DFT results

InAl3P4 (P-43m), H on P's site, an ordered alloy by r2SCAN with HSE06 band edges → highest stable charge q 2 e
Pr-doped antipolar orthorhombic Pbca ZrO2 with 12.5% Pr on the cation sites and 3.12% charge-compensating O vacancies on the O sites, stress-free, Zr28Pr4O62 SQS supercell, one configuration by r2SCAN+rVV10 → crystal volume per cation-sublattice site 34.88 Å^3
4H-SiC (P63mc), Ge on Si's site next to Mg on Si's site, on the hexagonal site of Si and the quasi-cubic site of Si, net spin 1 μB at charge -1 and 0 μB at charge -2 by r²SCAN (remark: the pair isn't bound at some charges; from an extrapolated curve; such barriers missed their lab check, and real ones can be far lower) → classical barrier for hole capture at charge state -2 (configuration-coordinate diagram) 0.94 eV
monoclinic zirconium dioxide, As_O, O site in a shell of 3 Zr, mean radius 2.09 Å, charge states 0 and -1 with net moments of 1 μB and 0 μB respectively by HSE06 (remark: it has rearranged away from the named sites; one charge is never the lowest (negative U); the host also self-traps holes; such barriers missed their lab check, and real ones can be far lower) → hole capture barrier from Marcus theory (initial charge state -1) 1.71 eV
clean Ta(110), ordered monolayer of the carboxylic acid C12H24O2 (R-COOH → RCOO* + ½ H2, R = undecyl), packing density 4.35 molecules/nm², 1 per supercell by rev-vdW-DF2 (remark: this kind of calculation missed its lab check; such tilts were far too large; a carboxylate has bent over, and binds through its carbon too) → chain tilt with respect to the substrate normal 38 deg
SiO2-capped Si0.75Ge0.25(001) pseudomorphically strained to silicon, Ge atom (bonded to 4 Si at 2.41 to 2.70 Å; 2.1 Å from the defect's centre; 6.6 Å into the Si0.75Ge0.25 from the interface) at a Ge vacancy (charge -2; 7.7 Å into the Si0.75Ge0.25 from the interface) in a stack by HSE06 ΔSCF (remark: atoms' shifts narrowly missed their lab check; one small model of the interface; the alloy is an ordered stand-in) → ΔBE(Ge 2p) vs. the interior average of defect-free Si0.75Ge0.25 -1.02 eV
Al on In's site near the interface of amorphous Al2O3 on amorphous In3GaZn2O8, 0.7 Å into the amorphous In3GaZn2O8 from interface 1, at a site bonded to 5 O, Fermi level at the VBM of amorphous In3GaZn2O8, against fcc Al and tetragonal In by HSE06 (remark: one site in one model; a hybrid's energy for a metal is a doubtful reference; not checked against measurements) → formation energy (q = 0) -3.71 eV
HfB2 (P6/mmm), dissolved Mn, rich limits set by the pure elements or spontaneous vacancies, ignoring other compounds by optB86b-vdW on r2SCAN geometries (remark: the same calculation in r2SCAN missed its lab check; may not be converged with the cell's size; this route is in doubt) → equilibrium activation energy Q for diffusion via Hf vacancies in the Hf-rich limit, measured from its lowest-energy site 10.01 eV, activation energy for Hf-vacancy-mediated diffusion at equilibrium under B-rich conditions, referenced to the most stable site 6.89 eV
Re adatom on Rh(110) by PBEsol (remark: the same calculation in r2SCAN+rVV10 missed its lab check on barriers; the adatom is metastable, as it's lower once it enters or rearranges the surface; it may sink or react before it hops) → adatom migration barrier for hopping in the most favorable direction 0.558 eV, adatom migration barrier for hopping in the second most favourable direction 2.404 eV, exchange diffusion barrier with a surface atom 0.542 eV
tetragonal P42/nmc HfO2 with La substituting 6.25% of the cation sites and H substituting 3.12% of the anion sites, stress-free, Hf30La2O62H2 SQS supercell, one configuration by r²SCAN (remark: the same calculation in r2SCAN+rVV10 missed its lab check; the tetragonal cell is distorted, and is tetragonal only on average) → average clamped static dielectric constant 50.8, smallest principal component of the clamped static dielectric tensor 21.1, second-largest principal static permittivity at constant strain 52.4, largest principal static εr at constant strain 78.8
gaseous Cr(CO)4(PMe3)⁻, doublet, anion of: tetracarbonyl(trimethylphosphine)chromium by ωB97X-D3(BJ) → highest integrated spin density on one carbonyl ligand (Hirshfeld partitioning) 0.24, spin population on PMe₃ (Hirshfeld) 0.07
amorphous phase of La2O3, one He atom, min.-energy site, 1 cell, d(center–nearest atom) = 0.63 Å in pristine glass, min. contact d(He···La) = 2.69 Å by r2SCAN+rVV10 (remark: not checked against measurements; a learned potential made the glass; bonds of the glass change; counted from a lower form of the glass) → solution energy E_sol (gas-phase reference, negative = bound) 0.21 eV, solution-energy zero-point correction ΔE_ZPE 0.05 eV
aqueous Ge–N bond cleavage by H2O2 (O–O bond intact) in the GeF3-NHGe(OH)3 cluster model of an oxidized germanium nitride surface, 3 extra explicit H2O, [etchant] = 1 M, associative pathway by ωB97M-V/SMD//B3LYP-D4 (remark: this method missed its lab check; in ωB97M-V/SMD it lies below a neighboring minimum, so is no barrier from that side) → ΔG of TS2 vs. separated reactants (H transfer, 25 °C) -0.7 kJ/mol, ΔG(TS5) vs. separated reactants (H transfer, 25 °C) -45.3 kJ/mol
In at the coincidence interface of Cu(001) with TiN(001), one solute atom per 0.83 nm², matched at 13:9 surface cells, rotated by 33.7°, TiN strained by 1.5% and 1.5% by PBEsol (remark: the same calculation in r2SCAN missed its lab check; an idealized interface, with no sites tried inside the TiN) → Rice-Wang change in cleavage work per impurity atom (negative when embrittling), impurity left on the Cu side of the cleaved interface -0.58 eV
otherwise uncovered (110) surface of InAs, reaction H* + H* → H2(g) (recombinative desorption) at two top atoms that face each other across a trough (In-H and As-H), 1.57 nm² supercell by transition-state theory on RPBE//r2SCAN+rVV10 (remark: r2SCAN+rVV10 missed its lab check on barriers) → log k (base 10, s⁻¹), 400 °C 9.4, log k (base 10, s⁻¹), 550 °C 10.0, log k (base 10, s⁻¹), 700 °C 10.5
2H-MoTe2:Br (P63/mmc, [Br] = 4.1×10²⁰ cm⁻³, 1.56% of Te sites), bulk layered crystal, periodic array of neutral dopants, at the undoped r2SCAN+rVV10 lattice, a competing form, site symmetry m by r2SCAN+rVV10 (remark: not checked against measurements) → energy relative to the preferred configuration with 3m site symmetry -0.03 eV, mean Br nearest-neighbour bond length 2.657 Å, shortest bond length around Br 2.627 Å, largest first-shell Br–neighbor separation 2.672 Å, Br off-center displacement 0.16 Å, total magnetization per dopant atom 0.99 Bohr magnetons
amorphous oxide of In and Ga in the atomic ratio 2:1, O atom (bonded to 3 In and 1 Ga at 1.88 to 2.30 Å), defect-free, melt-quenched sample 5 by r2SCAN with semicore states (remark: such values missed their lab check; a learned potential made the glass) → oxygen-17 quadrupolar coupling C_Q 2.01 MHz
a-HfO2 functionalized with OH at 6.7 groups/nm², C atom (bonded to 2 H and 2 C; one of 2 alike) of intact adsorbed BuOH, adsorbed at an areal density of 0.84/nm² by PBEsol ΔSCF on r2SCAN+rVV10 geometries (remark: not checked against measurements; one small patch, and a learned potential made the glass) → core-level C 1s binding-energy shift (relative to C bonded to 2 H and 2 C in gaseous BuOH, a mean over 2 such atoms) -0.93 eV
diamond cubic silicon, Ga_Si-Mn_i pair, total magnetic moment 5 μB for q = +1 and 4 μB for q = 0 by HISS (remark: from an extrapolated curve; such barriers missed their lab check, and real ones can be far lower) → classical e⁻ capture barrier (CCD curve crossing, q_initial = +1) 0.10 eV
reaction Al(CH3CH(CH2)CH3)2(Cp)* → Al(CH3CH(CH2)CH3)(Cp)* + CH3CH(CH2)CH3* on Al-terminated D023-ZrAl3(110) by harmonic transition-state theory on optB88-vdW//rev-vdW-DF2 (remark: the same calculation in rev-vdW-DF2 missed its lab check on barriers) → base-10 logarithm of the forward reaction rate constant in s⁻¹ at 200 °C 10.8, base-10 logarithm of the forward reaction rate constant in s⁻¹ at 300 °C 11.1, base-10 logarithm of the forward reaction rate constant in s⁻¹ at 400 °C 11.3, log10 of the reverse rate coefficient in s⁻¹ per surface site at 300 °C, for unit coverages of the reacting species 6.8, log10 of the reaction probability per gas-surface collision at 300 °C 0.0
amorphous phase of MgSiO3, one Ne atom, at one cell's bottleneck, in a ring of 4 Mg, 1 Si and 5 O atoms, centred 2.02 Å from the nearest atom of the undisturbed glass, closest contact Ne to Mg 2.27 Å by transition-state theory on r2SCAN+rVV10 (remark: not checked against measurements; a learned potential made the glass; bonds of the glass change; counted from a lower form of the glass; uncertain by an order of magnitude or more; a real film may be far more permeable) → cell-specific log10 permeability (mol/(m s Pa), dilute gas, T = 25 °C) -36.6, cell-specific log10 permeability (mol/(m s Pa), dilute gas, T = 200 °C) -28.2, cell-specific log10 permeability (mol/(m s Pa), dilute gas, T = 400 °C) -24.0, cell-specific log10 permeability (mol/(m s Pa), dilute gas, T = 900 °C) -19.7
dissociation of adsorbed SiH2I2 into adsorbed SiHI2 and H on Mo/Si-terminated tetragonal MoSi2(110) by rev-vdW-DF2 (remark: not checked against measurements) → reaction energy with each species adsorbed separately 0.00 eV
hydroxylated α-cristobalite SiO2(101) (single silanols, 4.9 OH/nm²), band of the rock of CH3 bonded to N (mixed with the bend of OH bonded to Si; antisymmetric N-C stretch of CH3 bonded to N; the 3rd highest in wavenumber of 3 such; one mode per cell) at the reacting site after the step O-H* + Mo(NMe2)4 → O-Mo(NMe2)3* + HNMe2, 1.6 nm² surface cell by PBEsol (remark: not checked against measurements; the product may have lower forms) → IIR per cell (E ⊥ surface) 1.4 km/mol
S/Ru(10-10) with 1.1 S atoms nm⁻² adsorbed on the originally clean surface, removal of one surface atom as Ru(g), 0.92 nm² supercell by rev-vdW-DF2//r2SCAN+rVV10 (remark: not checked against measurements; an upper bound; its electronic state is in doubt; r2SCAN+rVV10's magnetism here may be an artefact) → energy of removal at the most favourable site found, using surface ligands where any are needed 8.27 eV
neutral Si–O bond hydrolysis in Si(OH)2F–OSi(OH)3 (SiO2 cluster model) in water, no explicit water beyond the model, etchant concentration 1 mol·L⁻¹, associative mechanism by r2SCAN-D4/SMD//B3LYP-D4 (remark: this method missed its lab check) → G_rel of the reactant complex (RC) at 25 °C, with the infinitely separated reactants set to zero -0.7 kJ/mol, G_rel of the 1st TS (forming Si–O bond, 25 °C, zero at separated reactants) 40.8 kJ/mol, ΔGIM relative to the sum of the isolated reactants (adduct intermediate, T = 25 °C) 36.5 kJ/mol, relative Gibbs energy of TS2 (Si-O cleavage and H transfer, 25 °C, separated reactants = 0) 121.0 kJ/mol, Gibbs free energy change from the separated reactants to the product complex at 25 °C 24.5 kJ/mol
HZO (#7), C_O-La_Zr pair, polar orthorhombic phase, Hf and Zr in alternate (001) planes, charge -1, on the O site with 2 Hf at 2.13 to 2.25 Å and 2 Zr at 2.13 to 2.26 Å, atom: Zr with 6 O at 2.04 to 2.30 Å and 1 C at 2.13 Å, 2.1 Å from the defect by PBEsol ΔSCF on r2SCAN geometries (remark: such values missed their lab check, which had only other elements) → Zr 3d BE shift vs. pristine crystal -1.12 eV
magnesium oxide (#225), Al_Mg-B_Mg pair, charge +1, spin 1/2, about Cs symmetry, nucleus: O with 1 B at 1.53 Å and 5 Mg at 2.09 to 2.39 Å, 1.53 Å from the atom with the most spin, mean of 2 alike by r2SCAN on HSE06 geometries → CQ(¹⁷O) -4.21 MHz, spin density integrated over the atom's Voronoi cell 0.043 electrons
As substituting for one Ti atom at a depth of 5.1 Å in Si/Ti-terminated Ti5Si3(0001), optimized geometry has As off its nominal site by rev-vdW-DF2 → z(As) − z(top atoms of clean surface) -4.10 Å, off-site displacement of As 1.70 Å, closest arsenic–titanium contact distance 2.46 Å, closest arsenic–silicon contact distance 2.83 Å, atoms-in-molecules (AIM) charge of arsenic -1.11 e, maximal displacement magnitude among host atoms 0.36 Å
aqueous [Pb(HSO4)(H2O)6]⁺ ion, pentagonal bipyramidal, singlet, ligand bound by 1 sulfuryl O, protonated at sulfuryl O; ligand, in any protonation state: sulfate by B3LYP-D4/C-PCM with 12 explicit outer waters → mean bond length from Pb to the ligand's sulfuryl O 2.879 Å, mean Pb–O(water) bond distance 2.684 Å, number of hydrogen bonds donated to outer-sphere water molecules 10, number of H-bonds accepted from outer-shell waters 7
amorphous oxide of In and Ga in the atomic ratio 1:1, O atom (bonded to 2 In and 1 Ga; 2.63 Å from the defect) at interstitial H (charge -1; as a hydroxyl; nearest metals Ga at 2.4 Å, In at 2.5 Å, In at 2.6 Å, Ga at 2.6 Å and Ga at 2.8 Å) by r²SCAN (remark: not checked against measurements; a learned potential made the glass; it may ionize in a larger cell; metals trap two of the electrons, and in HSE06 such forms are almost never as stable as charge +1; includes a lasting rearrangement of the glass; without the cell's charged background, about 0.2 eV higher per unit of positive charge; with the core hole its sign may differ) → initial-state contribution to the O 1s binding energy shift from the average over O atoms in the defect-free film -0.70 eV, O 1s BE shift (initial state only, same atom, defective minus pristine) 0.02 eV
IrO2 (P42/mnm), Cl migration by the interstitial mechanism, at rest Cl takes a site of O and pushes that atom out, at the highest saddle for diffusion in three dimensions, Cl next to 3 Ir and 6 O, host O displaced off the lattice sites by r²SCAN → QTAIM atomic charge q(Cl) -0.25 e, chlorine atomic volume V from Bader partitioning 14.1 Å^3
nickel disilicide (#225), C1 fluorite lattice, fully relaxed shear along [100] on the (001) plane by r²SCAN → separation of the neighboring silicon atoms pulled apart most when sheared to 0% strain 2.692 Å, separation of the neighboring silicon atoms pulled apart most when sheared to 1.4% strain 2.708 Å, separation of the neighboring silicon atoms pulled apart most when sheared to 3.5% strain 2.729 Å, separation of the neighboring silicon atoms pulled apart most when sheared to 7% strain 2.750 Å, separation of the neighboring silicon atoms pulled apart most when sheared to 10.5% strain 2.773 Å, separation of the neighboring silicon atoms pulled apart most when sheared to 14% strain 2.817 Å